DFT results

compound  case  method  remark  ¹⁷O quadrupolar coupling constant C_Q [MHz]
a-InGaZnO4 (cooling rate 3 K/ps)  O atom (bonded to 1 Ga and 2 Zn; to 1 In, 1 Ga and 2 Zn without the defect; 3.26 Å from the defect) at an O vacancy holding two H (charge 0; as two H on metals; the missing O was bonded to 1 In, 1 Ga and 1 Zn; nearest metals Zn at 2.1 Å, In at 2.1 Å, Zn at 2.7 Å, Ga at 3.0 Å and Ga at 3.1 Å)  HSE06 on r²SCAN geometries  such values missed their lab check; a learned potential made the glass  4.68